Computed values

| Crystal | Space group | Case | Functional | Remark | Result |
|---|---|---|---|---|---|
| Mg3Zn3HfO8 (magnesium zinc hafnium oxide) | C2/m | - | r2SCAN | - | calculated smallest valence-to-conduction band gap at the same k-point 2.727 eV |
| intermetallic Pd7Cu | Fm-3m | - | HSE06 | - | lowest zone-center optical phonon frequency (negative if imaginary) 99.53 cm^-1 |
| GaAl3N3Sb | Cm | - | PET-MAD-S 1.6 (machine-learned potential) | - | mean atomic volume 16 Å^3/atom |
| CaMg3As2N6 | P1 | - | PBEsol+D3(BJ) | doubtful: it includes the strain energy of another functional's geometry | heat of formation -0.7 eV/atom |
| intermetallic VAu5 | P2/m | - | HSEsol | - | electronic density of states near the Fermi level (within about 0.4 eV) 0.280 states/eV per atom; largest local spin magnetic moment μ_spin 2.634 Bohr magnetons |
| CsBiS2 (cesium bismuth sulfide) | R3m | - | PET-OMat-S (machine-learned potential) | without LO-TO splitting | highest phonon wavenumber at q = 0 (without LO–TO splitting) 242 cm^-1 |
| B2AsN | P-4m2 | under 2 GPa | r2SCAN | - | lowest zone-center optical phonon frequency (negative if imaginary) 326.1 cm^-1 |
| Zr2SnS5Se | P3m1 | - | HSE06+D3(BJ) | - | calculated smallest valence-to-conduction band gap at the same k-point 1.826 eV |
| NbWSiC3 | P3m1 | - | PET-OMat-S (machine-learned potential) | - | heat of formation 0.3 eV/atom |
| SbSeCl | C2/m | - | r2SCAN+rVV10 | - | mean atomic volume 27 Å^3/atom |
| Ga2SiSe | I-42d | biaxial ε∥ = +0.5%, (100) plane | SevenNet-l3i5 (machine-learned potential) | - | mean atomic volume 25 Å^3/atom |
| TaNbCo2Si2 (tantalum niobium cobalt silicide) | P-4m2 | biaxial ε∥ = +1.5%, (001) plane | MACE-MPA-0 (machine-learned potential) | - | strain energy per atom 6.279 meV per atom; mean biaxial stress (tension positive) 4.362 GPa |
| Cs2CaMgAs2 (cesium calcium magnesium arsenide) | P-4m2 | - | r2SCAN | - | low-frequency dielectric constant 11 |
| Al4Se5S | P1 | - | SOGGA | - | electron effective mass 0.20 m_0 |
| InAl2N3 (indium aluminum nitride) | Cmc2_1 | - | PBEsol | - | Hill shear modulus 95.27 GPa; Young's modulus E in the Hill approximation 242.8 GPa; Poisson's ratio (Hill) 0.274; empirically predicted hardness HV 14.39 GPa; longitudinal wave speed cL in a polycrystal 7.895 km s⁻¹ |
| intermetallic AgSn3 | P4/mmm | - | HSE06 | - | mean atomic volume 24 Å^3/atom |
| Ba2CaSnSeS3 | Pm | - | HSE06 | - | calculated E_gap 2.2 eV |
| Rb2SnHg2Te4 (rubidium tin mercury telluride) | C2/m | - | HSE06 | - | mean atomic volume 37 Å^3/atom |
| intermetallic TaW3 | P2/m | - | HSE06 | doubtful: it includes the strain energy of another functional's geometry | heat of formation -0.1 eV/atom |
| CuAu-I-type PtMn | - | - | r2SCAN | - | mass density 14.05 g cm⁻³; ⟨dNN⟩ 2.717 angstrom; shortest bond length from Pt to its first coordination sphere 2.717 angstrom; maximum distance from Pt to its first-shell neighbors 2.841 angstrom |
| rock-salt ZrN | Fm-3m | biaxial ε∥ = -1.6%, (111) plane | HSE06 | - | electronic density of states near the Fermi level (within about 0.2 eV) 0.273 states/eV per atom; mean carrier speed at the Fermi energy 11.80 10⁵ m/s; mean biaxial stress (tension positive) -7.498 GPa |
| B3N2As | I-4m2 | +0.75% uniaxial strain along [110] | GFN1-xTB (tight binding) | - | mean atomic volume 8 Å^3/atom |
| RbO2Cl | Cmcm | - | CHGNet 0.3.0 (machine-learned potential) | - | mean atomic volume 22 Å^3/atom |
| intermetallic HfAg5 | P4/mmm | biaxial ε∥ = +2%, (001) plane | r2SCAN+SOC | - | mean atomic volume 18 Å^3/atom |